compound & space group & functional & cell volume per atom [Å^3/atom] \\
\hline
Cu1 Pt2 W1 & Cmmm, orthorhombic & EAM (force field) & 15 \\